Calculated properties

Compound; Case; Functional; Remark; Result
Ge(100)-(2×1), with one H on each dimer atom; "etch step (*Ge)GeF3 + HCl(g) → *GeH + GeClF3(g) (HCl breaking the last Ge-Ge back bond; once the site has reacted with 2 HF), 1.28 nm² cell"; HSE06-D3(BJ)//r2SCAN+rVV10; "r2SCAN+rVV10 missed its lab check on barriers; other bonds change too"; "Ea (from the adsorbed state) 1.85 eV; transition-state energy relative to the separated reactants 1.55 eV"
methylated amorphous SiO2 (a model of SiOCH), with 2.8 Si-CH3 and 1.4 OH per nm²; "reaction C6H15OSi* + H* → C6H16OSi at a full inhibitor layer of (tert-butyl)(dimethylamino)dimethylsilane (bound by SiMe2(tBu)(NMe2) + H* → SiC6H15* + C2H7N; 0.7 per nm²), 1.45 nm² cell"; r2SCAN+rVV10; "this method missed its lab check on layers' densities and losses; from a constrained structure, not a true saddle; one patch of a glass that a learned potential made; the products lie above the transition state; the saddle may be that of another motion; the slab may have a lower form"; activation barrier 5.78 eV
H/Si(111) at a coverage of one H on every top-layer Si atom; etch step (*Si)SiI3 → *SiI + SiI2(g) (SiI2 leaving), lateral cell size: 1.15 nm²; HSE06-D3(BJ)//r2SCAN+rVV10 with a ωB97M-V cluster correction; r2SCAN+rVV10 missed its lab check on barriers; "activation energy 1.55 eV; max(E_later − E_earlier) over all pairs of states on the reaction pathway, desorption included 1.59 eV"
bare TiN(100); "reaction [C6H4N3]* + MoCl5 → Cl* + [C6H4N3]MoCl4* at a full inhibitor layer of benzotriazole (bound by benzotriazole → C6H4N3* + ½ H2; 5.0 per nm²), 1.78 nm² cell"; r2SCAN+rVV10; "not checked against measurements; a structure isn't fully relaxed; from a constrained structure, not a true saddle; its electronic state is in doubt; the adsorbed precursor is ionized, so this holds only at about one per cell"; activation barrier relative to the adsorbed state 6.15 eV
NH₂/NH-terminated amorphous Si₃N₄ (4.3 NH₂/nm², 4.3 NH/nm²); reaction N-H* + MoCl5 → N-MoCl4* + HCl, 1.16 nm² periodic slab model; r2SCAN+rVV10; "this method missed its lab check on barriers; includes a surface proton's move; its edge-sharing tetrahedra may be unusually reactive; one patch of a glass that a learned potential made; the slab has a lower form"; activation barrier relative to the adsorbed state 1.49 eV
otherwise H-covered Si(001)-2×1; reaction Ga(CH3)3(g) → Ga(CH3)2* + CH3* (dissociative adsorption) at neighbouring atoms of two dimers in one row (bare Ge and bare Ge), 2.36 nm² cell; r2SCAN+rVV10; "this method missed its lab check on barriers; no saddle was found"; activation energy from the start of the reaction path 0.00 eV
hydroxylated monoclinic ZrO2(-111), with 4.5 bridging OH per nm²; reaction O-H* + SiH(NMe2)3 → O-SiH(NMe2)2* + HNMe2 (first ligand exchange), 1.33 nm² cell; rev-vdW-DF2//r2SCAN+rVV10; "r2SCAN+rVV10 missed its lab check on barriers; a more strongly bound state lies off this path"; Ea from the adsorbed state 0.57 eV